First-principles data

PBEsol on HSE06 geometries run on 4H-SiC [P63mc], B on C's site next to interstitial F, 4H polytype, charge +1, spin 1/2, on the quasi-cubic site of C, about Cs symmetry, nucleus: C with 4 Si at 1.89 to 1.90 Å, 3.05 Å from the atom with the most spin, mean of 2 alike finished: ¹³C Fermi contact term a = 9.17 MHz, ¹³C anisotropic hyperfine parameter b (A∥ = a + 2b) = 5.44 MHz, spin density integrated over the atom's Voronoi cell = 0.051 electrons
hybrid DFT (HSE06) run on C (carbon) [Fd-3m], substitutional O dopant, charge -1, spin 1/2, about Cs symmetry, nucleus: C with 3 C at 1.46 to 1.48 Å, 2.94 Å from the atom with the most spin finished: ¹³C Fermi contact term a = 74.0 MHz, ¹³C anisotropic hyperfine parameter b (A∥ = a + 2b) = 22.9 MHz, spin density integrated over the atom's Voronoi cell = 0.190 electrons, Ns↑ − Ns↓ in the atom's PAW sphere = 0.014 electrons, l = 1 component of the spin population in the atom's PAW sphere = 0.123 electrons
PBEsol on HSE06 geometries run on beta-gallium oxide, C interstitial, charge +3, spin 1/2, about Cs symmetry, nucleus: C with 3 O at 1.35 to 1.37 Å, part of the defect and with the most spin (remark: this charge is never the stable one) finished: ¹³C Fermi contact term a = 273 MHz, ¹³C anisotropic hyperfine parameter b (A∥ = a + 2b) = 52.0 MHz, spin density integrated over the atom's Voronoi cell = 0.477 electrons
r²SCAN on HSE06 geometries run on wurtzite ZnO [P63mc], C on O's site, charge 0, spin 1, about C1 symmetry, nucleus: C with 4 Zn at 2.01 to 2.05 Å, part of the defect and with the most spin (remark: in a test radical the isotropic part was over 25% off the all-electron value) finished: ¹³C Fermi contact term a = 90.0 MHz, ¹³C anisotropic hyperfine parameter b (A∥ = a + 2b) = -28.1 MHz